Calculated properties

Formula	Symmetry	System	Functional	Remark	Result
CuAl2	I4/mcm	Cd on Cu's site, rich limits set by the pure elements or spontaneous vacancies, ignoring other compounds	RPBE on r2SCAN geometries	not checked against measurements	heat of solution of bulk cadmium at the Cu-rich limit 1.65 eV; heat of solution of bulk cadmium at the Al-rich limit 1.19 eV
W2C	P-31m	N trapped at a vacancy of W, N next to 5 W and 2 C, including the vacancy's formation, N taken from N2 gas, removed W referred to the pure element	r2SCAN+rVV10 on rescaled r2SCAN geometries	not checked against measurements	heat of solution without zero-point correction 1.37 eV; solution energy including r2SCAN zero-point energy 1.40 eV
IrSi	No. 62	F at a vacancy trap on the Ir sublattice, F coordinated by 1 Si and 1 Ir, vacancy formation energy included, F from HF releasing H2, removed Ir referenced to elemental Ir	PBEsol on rescaled r2SCAN geometries	not checked against measurements	heat of solution without zero-point correction 2.94 eV; solution energy including r2SCAN zero-point energy 2.90 eV
Ti2CN	No. 141	Ga_Ti center, atomically ordered alloy	r2SCAN	not checked against measurements	heat of solution of gallium (references: bulk Ga and bulk Ti) 4.65 eV
single Mg impurity atom in a borosilicate glass of composition four B to 15 Si	-	total charge +2, EF halfway between the band edges, sample mean over cells with the metal at each cell's lowest-energy site	HSE06 on r2SCAN geometries	not checked against measurements; the glass is a bond-switching model	solution energy (atomic Mg reference) -1.75 eV
Ti5Si3	P63/mcm	Ga on Ti's site, the lowest of the inequivalent sites, rich limits set by the pure elements or spontaneous vacancies, ignoring other compounds	optB86b-vdW on r2SCAN geometries	not checked against measurements	heat of solution of bulk gallium at the Ti-rich limit 1.72 eV; heat of solution of bulk gallium at the Si-rich limit 0.48 eV
HfB2	P6/mmm	Ca on Hf's site, rich limits set by the pure elements or spontaneous vacancies, ignoring other compounds	RPBE on r2SCAN geometries	not checked against measurements; may not be converged with the cell's size	heat of solution of bulk calcium at the Hf-rich limit 2.54 eV; heat of solution of bulk calcium at the B-rich limit -0.40 eV
OsAl	Pm-3m	Zn on Os's site	optB86b-vdW on r2SCAN geometries	not checked against measurements	heat of solution of zinc (references: bulk Zn and bulk Os) 0.37 eV